According to r²SCAN+rVV10, a sheet of WMoSe4 (Pmmn) (1 layer) has an ionization potential of 5.42 eV.